DFT results

According to PBE0-D3(BJ)//ωB97X-D3(BJ), the gas-phase dissociative ionization e⁻ + PCl2(OEt) → PCl(OEt) + Cl⁺ + 2 e⁻ (remark: not checked against measurements) has a 0 K thermochemical threshold energy of 16.52 eV.
According to ωB97M-V//ωB97X-D3(BJ), the ligand redistribution TiF4(g) + SiH2Cl2(g) → TiHF3(g) + SiHCl2F(g) (remark: not checked against measurements) has an activation enthalpy ΔH‡ at 298 K for the singlet pathway from isolated reactants of 92.1 kJ/mol.